{"compound": "smithsonite (zinc(II) carbonate)", "system": "P = 10 GPa", "method": "r²SCAN", "electron effective mass [m₀]": 0.75}
{"compound": "Mg3ZnTe4", "space_group": "Cmmm", "system": "+3% uniaxial strain along [001], other dimensions held", "method": "GGA-PBEsol", "remark": "doubtful: the gap is so narrow that the bands may be inverted", "electron effective mass [m₀]": 0.48}
{"compound": "lead zirconium oxide", "space_group": "Amm2", "system": "+1.6% (010) biaxial strain", "method": "DFT-LDA", "electron effective mass [m₀]": 0.34}
{"compound": "SrGe2O5", "space_group": "P-1", "method": "r²SCAN", "electron effective mass [m₀]": 0.34}
{"compound": "MgZnO2", "space_group": "P3m1", "method": "GGA-PBE", "electron effective mass [m₀]": 0.26}
{"compound": "Sr2HfTiO6", "space_group": "Pmm2", "system": "-3% biaxial strain in the (001) plane", "method": "GGA-PBE", "remark": "doubtful", "electron effective mass [m₀]": 0.89}
{"compound": "Sn4SSe2Te", "space_group": "Pm", "method": "DFT-LDA", "electron effective mass [m₀]": 0.25}
{"compound": "Li4ZrTiSi2O10", "space_group": "P4mm", "method": "RPBE", "electron effective mass [m₀]": 2.04}
{"compound": "InAl3O6", "space_group": "Cm", "method": "GGA-PBE", "electron effective mass [m₀]": 0.31}
{"compound": "yttrium(III) chloride", "system": "freestanding sheet", "method": "DFT-LDA", "electron effective mass [m₀]": 1.47}
{"compound": "MgCd3S4", "space_group": "R3m", "system": "+1.6% uniaxial strain along [0001]", "method": "GGA-PBE", "remark": "doubtful: the differences between the cells may be largely numerical noise or rounding", "electron effective mass [m₀]": 0.17}
{"compound": "Al2PAs", "space_group": "R3m", "method": "PBE+D3(BJ)", "electron effective mass [m₀]": 0.32}
{"compound": "K3Mo2O7I", "space_group": "P6_3/mmc", "system": "with the lattice vectors of K3Mo2O7Br", "method": "TPSS", "remark": "doubtful", "electron effective mass [m₀]": 4.03}
{"compound": "GaAlN2", "space_group": "P3m1", "method": "GGA-PBEsol", "electron effective mass [m₀]": 0.23}
{"compound": "KLaZr2O6", "space_group": "Pmm2", "method": "mBJ", "electron effective mass [m₀]": 3.99}
{"compound": "GaAlSe3", "space_group": "Cm", "method": "SCAN", "electron effective mass [m₀]": 0.17}